Calculated properties

formula	system	functional	remark	thermochemical onset at 0 K [eV]
dissociative electron ionisation of an isolated FeH2(CO) molecule giving neutral FeH(CO), H⁺ and 2 outgoing electrons	-	CCSD(T)//ωB97X-D3(BJ)	not checked against measurements; a ground state's spin is unsure	15.47
gas-phase dissociative electron attachment e⁻ + SiH2Ph → SiH2 + Ph⁻	-	CCSD(T)//ωB97X-D3(BJ)	not checked against measurements	2.13
gas-phase dissociative ionization e⁻ + Ru(C4H6) → Ru + 1,3-C4H6⁺ + 2 e⁻	ligand: butadiene	B2GP-PLYP-D3(BJ)//ωB97X-D3(BJ)	not checked against measurements; an atom's spin-orbit lowering may be too small	11.35
gas-phase electron-impact dissociative ionization e + NiCl2(OH2) → NiCl(OH2)⁺ + Cl + 2e	-	PBE0-D3(BJ)//ωB97X-D3(BJ)	not checked against measurements	11.35
the gas-phase ion-pair formation e⁻ + ZnMe(SMe) → ZnMe⁺ + SMe⁻ + e⁻	-	r2SCAN-D4//ωB97X-D3(BJ)	not checked against measurements	9.04
the gas-phase ion-pair formation e⁻ + Ni(CO)3(py) → Ni(CO)2(py)⁻ + CO⁺ + e⁻	py: pyridine	r2SCAN-D4//ωB97X-D3(BJ)	not checked against measurements	14.20
gas-phase ion-pair formation e⁻ + iPr-fmd → (CH3)2CHNCNCH(CH3)2⁺ + H⁻ + e⁻	parent molecule: the neutral radical of the N,N'-diisopropylformamidinato ligand	B2GP-PLYP-D3(BJ)//ωB97X-D3(BJ)	not checked against measurements	9.09
the gas-phase dissociative electron attachment e⁻ + PH(NH2) → PH + NH2⁻	-	r2SCAN-D4//ωB97X-D3(BJ)	not checked against measurements; a structure keeps a stray imaginary mode	2.64
EI fragmentation Mo(CO)2(NO) + e⁻ → [NO]⁺ + Mo(CO)2 + 2e⁻ (gas phase)	-	PBE0-D3(BJ)//ωB97X-D3(BJ)	not checked against measurements; a ground state's spin is unsure	12.40
NH2⁻ + As(NH2)2 fragmentation channel in DEA to gaseous As(NH2)3	-	PBE0-D3(BJ)//ωB97X-D3(BJ)	not checked against measurements	2.36
the gas-phase dissociative ionization e⁻ + SiMe → Si + CH3⁺ + 2 e⁻	-	ωB97M-V//ωB97X-D3(BJ)	not checked against measurements	12.76
gas-phase negative ion formation via e⁻ + TaFCl → TaCl + F⁻	-	ωB97M-V//ωB97X-D3(BJ)	not checked against measurements; includes a large, rough spin-orbit shift; a ground state's spin is unsure	3.11
the gas-phase dissociative ionization e⁻ + MgH(vinyl) → MgH + C2H3⁺ + 2 e⁻	-	PBE0-D3(BJ)//ωB97X-D3(BJ)	not checked against measurements	11.58
gas-phase dissociative ionization e⁻ + AlMe(CF3) → Al(CF3) + CH3⁺ + 2 e⁻	-	PBE0-D3(BJ)//ωB97X-D3(BJ)	not checked against measurements	11.95
gas-phase dissociative electron attachment e⁻ + NMe2Pr → CH2NMe2 + C2H5⁻	parent molecule: N,N-dimethylpropylamine	r2SCAN-D4//ωB97X-D3(BJ)	not checked against measurements	3.41
gas-phase dissociative ionization e⁻ + Rh(acac)(chd) → Rh(chd)⁺ + acac + 2 e⁻	acac: acetylacetonato, chd: 1,3-cyclohexadiene	ωB97M-V//ωB97X-D3(BJ)	not checked against measurements	10.22